Calculated properties

We ran rev-vdW-DF2 on the adsorbed CH3Cl species on the N-terminated (10-11) facet of ε-phase TaN and found that its change in zero-point vibrational energy (ZPVE) upon adsorption is 0.02 eV, its net QTAIM charge on the adsorbate is -0.10 e, its work function change upon adsorption at one adsorbate per 1.12 nm² is -0.60 eV and its highest harmonic vibrational frequency of the adsorbate is 3101 cm-1.
We ran transition-state theory on optB88-vdW//r2SCAN+rVV10 (no better than guessing on published processes) on the initial uptake of PCl3 with no inhibitor on bare Si(100), with buckled dimers (p(2×2)) versus amorphous Si3N4 with 4.3 NH2 and 4.3 NH per nm² (precursor at 10 Pa) (remark: r2SCAN+rVV10 missed its lab check on sticking probabilities; first steps on ideal surfaces, not a film's selectivity; one patch of a glass that a learned potential made; the slab has a lower form; this approach missed its lab check on selectivity; uptake on bare Si may be too high) and found that its log10 of the uptake-rate selectivity for bare Si over Si3N4 at 400 °C is 0.3, its log10 of the uptake-rate selectivity for bare Si over Si3N4 at 500 °C is 0.7 and its log10 of the uptake-rate selectivity for bare Si over Si3N4 at 600 °C is 1.0.
When wurtzite-type AlN with scandium substituted on 41.7% of the cation sites ((0001) film, equibiaxial strain +3%, one SQS realization (Al28Sc20N48), single polarization domain) is calculated with r2SCAN+rVV10 (remark: not checked against measurements; functionals disagree widely), the piezoelectric charge constant d33,f of a clamped film, perpendicular to the film plane is 42.07 pm/V.
When a Si dangling bond (backed by three N) with Al in place of the Si near the interface of SiO2 on Si3N4 (2.0 Å into the amorphous Si3N4 from interface 1) is calculated with TASK (remark: one site in one model; a metastable level in HSE06; the glass itself may hold the carrier; a nearby site is lower; a lower state of another sort isn't counted; the same calculation in HSE06 missed its lab check), the defect level (-1/-2) above EV of a-Si3N4 is 3.96 eV and the defect level (-2/-3) above EV of a-Si3N4 is 3.77 eV.
When a defect pair of a boron-for-silicon substitution and a hafnium-for-silicon substitution in β-Si3N4 (charge 0, C1 but nearly Cs symmetry, local vibrational mode: the 3rd highest of 3, mostly of atoms other than the defect's B, in a phonon gap) is calculated with DFT (r2SCAN) (remark: its lab check passed, but had no case like this; may lie within the host's longitudinal optical band), the harmonic vibrational frequency shift on substituting ¹⁰B for the defect's ¹¹B is 1.4 cm-1.
We ran LAK ΔSCF on r2SCAN geometries on a Ga atom (neighbours O at 1.83, 1.83, 1.85 and 1.91 Å; nearest metal In at 3.00 Å; 2.47 Å from the defect) at interstitial H (charge +1; as a hydroxyl; nearest metals Ga at 2.3 Å, Zn at 2.5 Å, Ga at 2.5 Å, Ga at 2.5 Å and Zn at 2.8 Å) in amorphous 1:4:1 indium-gallium-zinc oxide (remark: not checked against measurements; a learned potential made the glass; without the cell's charged background, about 0.2 eV higher per unit of positive charge) and found that its core-electron binding energy shift ΔCEBE of Ga 2p from the Ga mean in the defect-free film is 0.03 eV.
We ran rev-vdW-DF2 on AlBrCl adsorbed on Al-terminated γ-TiAl(110) (remark: this method missed its lab check) and found that its formation energy referenced to solid Al and gas-phase HBr, HCl and H2 is -3.58 eV.
When the gas-phase dissociation CF3CF=CH2⁺ → CF3CCH2⁺ + F (parent molecule: 2,3,3,3-tetrafluoropropene) is calculated with ωB97M-V//ωB97X-D3(BJ) (remark: not checked against measurements), the ΔE_diss(0 K) is 3.80 eV.
When the band of the rock of CH3 bonded to Si (2 modes per cell) at the reacting site after the step O-H* + SiMe2(NMe2)2 → O-SiMe(NMe2)2* + CH4 on amorphous SiO2 with 4.1 OH per nm² (1.5 nm² cell) is calculated with rev-vdW-DF2 (remark: such values missed their lab check in r2SCAN+rVV10; one small patch, and a learned potential made the glass; the product may have lower forms), the intensity-weighted centroid of the harmonic frequencies is 786 cm-1.
We ran ωB97X-D3(BJ) on gaseous SiMe2(OH)⁻ (singlet, anion of: hydroxodimethylsilicon) and found that its distance from central Si to ligand C is 1.941 Å, its distance between the silicon and oxygen atoms is 1.758 Å, its angle subtended at Si by two C atoms is 96 deg and its angle between the Si–C and Si–O bonds is 99 deg.
When the gas-phase dissociative ionization e⁻ + Nb(NtBu)Cl3 → NbCl3 + NtBu⁺ (rearranged) + 2 e⁻ is calculated with B2GP-PLYP-D3(BJ)//ωB97X-D3(BJ) (remark: not checked against measurements; the double hybrid and the other functionals disagree), the thermochemical reaction threshold ΔE(0 K) is 12.14 eV.
We ran LDA on r2SCAN+rVV10 geometries on a freestanding anatase-phase (I41/amd) TiO2 nanosheet with (100) faces and 8 cation layers (2×1 slab, coverage of 2 H2O per 72 Å² on each face) (remark: not checked against measurements; sensitive to the arrangement of H) and found that its absolute vacuum-level difference between the two surfaces is 0.01 eV.
When wurtzite-type GaN with boron substituted on 8.33% of the cation sites ((0001) film, equibiaxial strain -1%, one SQS realization (Ga44B4N48), single polarization domain) is calculated with r2SCAN+rVV10 (remark: not checked against measurements), the C11 is 405 GPa, the C12 is 156 GPa, the C13 is 107 GPa, the C33 is 434 GPa and the C44 is 103 GPa.
We ran r2SCAN-D4//ωB97X-D3(BJ) on the electron-induced heterolytic cleavage RhF2 → RhF⁺ + F⁻ in the gas phase (remark: not checked against measurements) and found that its thermochemical reaction threshold ΔE(0 K) is 10.33 eV.
We ran r2SCAN+rVV10 on a single Al adatom on Si(100)-(2×1), with one H on each dimer atom (remark: may depend on the cell and k-mesh) and found that its shortest distance to an Si atom at the transition state of the lowest-barrier hop is 2.71 Å, its hTS of the easiest hop (zero at the clean surface's outermost atom) is -0.82 Å, its q_Bader(TS), lowest-barrier hop is 0.72 e and its magnitude of the adatom's Hirshfeld spin moment at the transition state of the lowest-barrier hop is 0.00 Bohr magnetons.
When a surface Co atom (bonded to H and 9 Co; level with the adsorbate-free surface's top heavy atom; one of 2 alike) beside reacted SiH4 (split into SiH3 (on Co) and H (on Co)) on bare Co(0001) (coverage 1.19 per nm²) is calculated with r2SCAN on r2SCAN+rVV10 geometries (remark: other products may be lower), the ground-state Bader charge of Co is 0.07 e, the QTAIM charge of Co in the presence of the core hole, including the hole's charge is -0.06 e, the ground-state local spin moment of Co is 1.84 Bohr magnetons and the m_spin at the Co site (core hole present) is 0.48 Bohr magnetons.
We ran hybrid DFT (HSE06) on interstitial H next to interstitial N in wurtzite AlN in P63mc (charge +1, spin 1/2, about C1 symmetry, nucleus: N with 1 N at 1.34 Å and 2 Al at 1.85 to 1.86 Å, part of the defect and with the most spin) and found that its ¹⁴N isotropic hyperfine coupling constant is 23.8 MHz, its axial part b of the ¹⁴N hyperfine interaction (A∥ = a_iso + 2b) is 34.1 MHz, its e²Qq/h (¹⁴N) is -4.97 MHz, its asymmetry parameter η is 0.13, its integrated spin magnetization in the atom's Voronoi volume is 0.638 electrons and its atomic s spin population ρs (PAW sphere) is 0.016 electrons.
We ran ωB97M-V//ωB97X-D3(BJ) on the gas-phase dissociative electron attachment e⁻ + RuMeCl → RuMe⁻ + Cl (remark: not checked against measurements; a ground state's spin is unsure; spin-contaminated) and found that its thermochemical reaction threshold ΔE(0 K) is 2.96 eV.
When AlF3 + SiF2 → Al(SiF3)F2 (insertion, gas phase) is calculated with ωB97X-D3(BJ), the q_Hirshfeld(Al) in the product is 0.67 e and the q_Hirshfeld(Si) in the product is 0.46 e.
We ran DFT (r2SCAN) on an O vacancy near the SiO2/Si0.75Ge0.25(001) interface, with Si0.75Ge0.25 strained to Si (interface 2, depth 4.5 Å into a-SiO2, 2 silicon neighbors) (remark: one site in one model; one charge is only metastable; not converged with the cell's size; the same calculation in HSE06 missed its lab check) and found that its ε(+2/+1) − E_VBM, Si0.75Ge0.25 is -0.44 eV and its ε(+2/0) − E_VBM, Si0.75Ge0.25 is -1.37 eV.
We ran harmonic transition-state theory on RPBE//rev-vdW-DF2 on the reaction Mo((CH3)3CN)2(N(CH3)2)2* → Mo((CH3)3CN)2(CH3NCH2)(N(CH3)2)* + H* on Mo(110) precovered with 4.6 O per nm² (in-plane cell area 1.75 nm²) (remark: may be too fast, as any rise to the separated fragments isn't counted) and found that its log10 of the reactive uptake coefficient at 300 °C, excluding site blocking by the layer is -18.6.
We ran HSE06 on r2SCAN geometries on a Ga atom (neighbours O at 1.83, 1.83, 1.85 and 1.89 Å; nearest metal Zn at 2.84 Å; 3.99 Å from the defect) at an O vacancy (charge +1; the missing O was bonded to 4 Zn; nearest metals Zn at 1.8 Å, Zn at 2.4 Å, Zn at 2.5 Å, Zn at 2.5 Å and Ga at 3.2 Å) in a-Ga-Zn-O (cation ratio Ga:Zn = 1:2) (remark: not checked against measurements; a learned potential made the glass; this method's Ga and In couplings were 30 to 70% too small in two measured radicals; the isotropic part lacks core polarization; this form is never the stable one in HSE06) and found that its ⁶⁹Ga isotropic hyperfine coupling constant is 33.3 MHz, its principal ⁶⁹Ga hyperfine coupling constant of smallest magnitude is 31.9 MHz, its intermediate-magnitude principal value of the ⁶⁹Ga hyperfine tensor is 32.1 MHz and its largest-magnitude principal component of the gallium-69 hyperfine interaction is 35.8 MHz.
When the reaction Rh(Cp)* + H* → Rh* + CpH* on Rh(211) is calculated with harmonic transition-state theory on rev-vdW-DF2 (remark: this method missed its lab check on barriers; only an estimate, as no saddle converged), the log10 k_fwd (s⁻¹ per site, unit coverages) at 200 °C is 3.6, the log10 k_fwd (s⁻¹ per site, unit coverages) at 300 °C is 5.2, the log10 k_fwd (s⁻¹ per site, unit coverages) at 400 °C is 6.4 and the log10 of the reverse reaction rate per site in s⁻¹ at unit coverages and 300 °C is 10.1.
When the reaction MoCp2H2 → MoH2(C5H5)* + C5H5* (MoCp2H2 = bis(cyclopentadienyl)dihydridomolybdenum) at a full inhibitor layer of acetic acid (bound by AcOH → C2H3O2* + ½ H2; 5.6 per nm²) on clean TiN(100) surface (A = 1.78 nm², P = 10 Pa) is calculated with transition-state theory on rev-vdW-DF2//r2SCAN+rVV10 (remark: not checked against measurements; from a constrained structure, not a true saddle; the final products' energy is unknown; with estimated vibrations), the log10(r_net / s⁻¹) per site at 150 °C, competing reactions neglected is -54.8, the log10(r_net / s⁻¹) per site at 250 °C, competing reactions neglected is -44.5 and the log10(r_net / s⁻¹) per site at 350 °C, competing reactions neglected is -37.5.